{"formula": "NaCl-type scandium monosulphide", "case": "(110) surface, 3.6 Å thick film", "xc": "r2SCAN", "E_vac − EF [eV]": 2.99}
{"formula": "awaruite (Ni3Fe)", "case": "(111) surface, 10.2 Å thick film", "xc": "LDA", "electronic DOS in a window of about ±0.2 eV centered on the Fermi energy [states/eV per atom]": 0.903, "spin polarization near EF [%]": -62.54, "largest on-site spin moment [μ_B]": 2.913}
{"formula": "RuCoSi2", "case": "(100)-cut slab, ~9 Å thick, outermost Ru replaced by Pd", "xc": "PBE", "net magnetization [μ_B/atom]": 0.13}
{"formula": "α-lithium metagallate", "sg": "No. 166", "case": "(11-20) surface, 8.7 Å thick film", "xc": "LDA", "IP [eV]": 6.23}
{"formula": "InGaTe2", "sg": "P-6m2", "xc": "PBE+D3(BJ)", "length of lattice vector a [Å]": 4.190, "unit-cell parameter c [Å]": 16.90}
{"formula": "tetragonal ordered Al0.2Sc0.8N", "sg": "No. 87", "case": "(100) surface, 10.4 Å thick film", "xc": "r2SCAN", "IP [eV]": 3.82}
{"formula": "WSSe", "sg": "Imm2", "case": "sheet, 2 layers", "xc": "PBE+D3(BJ)", "conduction band minimum below the vacuum level [eV]": 3.77}
{"formula": "orthorhombic CaIrO3 (calcium iridate)", "sg": "No. 63", "case": "substitutional fluorine impurity at the oxygen site (FO) (5-fold site), 1 out of 18", "xc": "r2SCAN", "energy of substitution [eV]": -0.78}
{"formula": "tetragonal ordered SrZr0.5Ti0.5O3", "sg": "No. 87", "case": "(100) surface, 5.7 Å thick film", "xc": "PBE", "mean nearest-neighbour (NN) spacing [Å]": 2.024, "height difference between the highest and lowest nuclei in the film [Å]": 4.819, "minimum interatomic distance [Å]": 1.776}
{"formula": "NbMoC2", "sg": "P-3m1", "case": "neutral Nb-on-Mo antisite, 36-atom cell, from the pure elements", "xc": "r2SCAN+rVV10", "remark": "doubtful: it includes the strain energy of another functional's geometry", "formation enthalpy [eV]": -0.55}
{"formula": "rhombohedral ordered AlP0.5As0.5", "sg": "No. 160", "case": "(11-20) surface, 9.9 Å thick film", "xc": "PBEsol", "mean nearest-neighbour (NN) spacing [Å]": 2.369, "height difference between the highest and lowest nuclei in the film [Å]": 8.492, "minimum interatomic distance [Å]": 2.319}
{"formula": "CuPt-ordered GaP0.5As0.5", "sg": "No. 160", "case": "(11-20) surface, 6.0 Å thick film", "xc": "PBE", "IP [eV]": 5.19}
{"formula": "monoclinic HfTa2C3", "sg": "No. 10", "case": "substitutional niobium impurity at the tantalum site (NbTa) (site 2 of 3), doped with 12.5% niobium", "xc": "r2SCAN", "length of lattice vector a [Å]": 5.532, "lattice parameter b [Å]": 3.197, "unit-cell parameter c [Å]": 7.820, "⟨d⟩ from the doped site to its 6 NNs [Å]": 2.272, "lattice volume change on a per-atom basis [%]": 0.114}
{"formula": "tetragonal NiSe (nickel monoselenide)", "sg": "No. 129", "case": "2D form, layer count 1", "xc": "optB86b-vdW", "remark": "doubtful", "E_vac − EF [eV]": 5.06}
{"formula": "cubic Ca6N2SbAs", "sg": "No. 225", "case": "neutral oxygen interstitial (O_i), 30-atom simulation cell, with respect to the elemental phases", "xc": "MACE-MPA-0+D3(BJ) (machine-learned potential)", "formation enthalpy [eV]": -3.06}
{"formula": "triclinic ordered In0.25Ga0.25Al0.5Sb", "sg": "No. 1", "case": "substitutional zinc impurity at the aluminum site (ZnAl) (site 2 of 2), 1 out of 8", "xc": "MACE-MPA-0 (machine-learned potential)", "energy of substitution [eV]": 0.13}